First-principles data

According to LAK on r2SCAN geometries, Si-substituted GaP (F-43m, 1.56% Si occupancy on the Ga site, 3.9×10²⁰ cm⁻³) (without spin-orbit coupling, periodic arrangement of neutral dopant atoms, undoped bulk r2SCAN cell dimensions) (remark: not checked against measurements) has a ΔE_VBM (doped minus undoped, host cores aligned) of -0.025 eV, a retained spectral weight at the valence band maximum (VBM) of 99 %, a proportion of the VBM wavefunction residing on Si of 0.1 %, a CBM energy of the doped crystal relative to the pristine CBM, after alignment at the host cores of -0.074 eV, a CBM spectral weight of 90 % and a Si character of the CBM of 3.8 %. At the r2SCAN meta-GGA level, In-substituted ZnTe (F-43m, 1.56% In occupancy on the Zn site, 2.8×10²⁰ cm⁻³) (periodic dopant array, charge state q = 0, cell fixed to the undoped r2SCAN+rVV10 lattice, no SOC) (remark: not checked against measurements; its carriers are neither clearly free nor bound) shows a ΔE_VBM (doped minus undoped, host cores aligned) of -0.001 eV, a retained spectral weight at the valence band maximum (VBM) of 99 %, a proportion of the VBM wavefunction residing on In of 0.2 % and a VBM spin splitting (minority − majority) of 0.005 eV. According to TASK on r2SCAN geometries, Zn-substituted SiGe (F-43m, 1.56% Zn occupancy on the Si site, 3.7×10²⁰ cm⁻³) (ordered alloy supercell, periodic charge-neutral doping, pristine r2SCAN lattice constants, SOC not included) (remark: not checked against measurements) has a ΔE_VBM (doped minus undoped, host cores aligned) of 0.202 eV, a retained spectral weight at the valence band maximum (VBM) of 78 %, a proportion of the VBM wavefunction residing on Zn of 5.5 %, a CBM energy of the doped crystal relative to the pristine CBM, after alignment at the host cores of 0.045 eV, a CBM spectral weight of 98 % and a Zn character of the CBM of 0.3 %. According to TASK on r2SCAN geometries, ZnSe (F-43m) with Ga on 1.56% of the Zn sites (3.4×10²⁰ cm⁻³) (periodic array of neutral dopants, at the undoped r2SCAN lattice, no spin-orbit coupling) (remark: not checked against measurements; its carriers are neither clearly free nor bound) has a ΔE_VBM (doped minus undoped, host cores aligned) of -0.014 eV, a retained spectral weight at the valence band maximum (VBM) of 100 %, a proportion of the VBM wavefunction residing on Ga of 0.1 % and a VBM spin splitting (minority − majority) of 0.005 eV. According to LAK on r2SCAN geometries, SiGe:S (F-43m, [S] = 1.5×10²¹ cm⁻³, 6.25% of the Si sublattice) (ordered alloy, neutral dopants in a periodic supercell, undoped r2SCAN lattice parameters, -43m site symmetry, without SOC) (remark: not checked against measurements; another form is close in energy, and other methods may prefer it; its carriers are neither clearly free nor bound) has a ΔE_VBM (doped minus undoped, host cores aligned) of -0.195 eV, a retained spectral weight at the valence band maximum (VBM) of 91 % and a proportion of the VBM wavefunction residing on S of 3.2 %. At the r2SCAN meta-GGA level, Zn-substituted SiGe (F-43m, 3.12% Zn occupancy on the Ge site, 7.3×10²⁰ cm⁻³) (ordered alloy supercell, periodic charge-neutral doping, pristine r2SCAN lattice constants, SOC not included) (remark: not checked against measurements) shows a ΔE_VBM (doped minus undoped, host cores aligned) of 0.251 eV, a retained spectral weight at the valence band maximum (VBM) of 85 %, a proportion of the VBM wavefunction residing on Zn of 6.6 %, a CBM energy of the doped crystal relative to the pristine CBM, after alignment at the host cores of 0.086 eV, a CBM spectral weight of 98 % and a Zn character of the CBM of 0.8 %. According to TASK on r2SCAN geometries, antimony-doped cubic SrTiO3 (space group Pm-3m), 6.25% Ti-site substitution, 1.0×10²¹ cm⁻³ (without spin-orbit coupling, periodic arrangement of neutral dopant atoms, undoped bulk r2SCAN cell dimensions) (remark: not checked against measurements; forms that distort the whole host were lower) has a ΔE_VBM (doped minus undoped, host cores aligned) of -0.081 eV, a retained spectral weight at the valence band maximum (VBM) of 100 %, a proportion of the VBM wavefunction residing on Sb of 0.0 %, a CBM energy of the doped crystal relative to the pristine CBM, after alignment at the host cores of 0.122 eV, a CBM spectral weight of 88 % and a Sb character of the CBM of 0.1 %. According to HSE06 on r2SCAN+rVV10 geometries, 2H-MoS2 (P63/mmc) with 6.25% of the S atoms replaced by I (2.3×10²¹ cm⁻³) (periodically doped bulk layered solid, neutral dopants, cell held at the pristine r2SCAN+rVV10 size and shape, no spin-orbit interaction) (remark: not checked against measurements) has a ΔE_VBM (doped minus undoped, host cores aligned) of 0.005 eV, a retained spectral weight at the valence band maximum (VBM) of 93 % and a proportion of the VBM wavefunction residing on I of 0.4 %.